First-principles data

## ZnSiO3 (Imm2), P substituting for O (site 3 of 4), 1 in 30
r²SCAN+D3(BJ) results
remark: doubtful: it includes the strain energy of another functional's geometry
substitution energy: 6.3 eV

## GeSiO4 (Cmmm), Cl substituting for O (next to 2 Ge and 1 Si), 1 in 16
SevenNet-l3i5 (machine-learned potential) results
substitution energy: 5.1 eV

## In2CS (P3m1), Ti substituting for In (4-fold site), under +1% of biaxial strain in the (0001) plane (on the ordered crystal's own axes), 1 in 18
PBEsol results
substitution energy: -1.0 eV

## HgMg4ZnS4Se2 (Cm), I substituting for S (site 1 of 4), 1 in 8
PBE results
substitution energy: 1.8 eV